DFT results

We ran PET-OMat-S (machine-learned potential) on TaSiGe₂ (P4̄m2) (remark: doubtful: the cell and its end members may not have kept one structure) and found that its ΔE_mix vs. F4̄3m SiGe and F4̄3m TaGe is 113.7 meV per atom.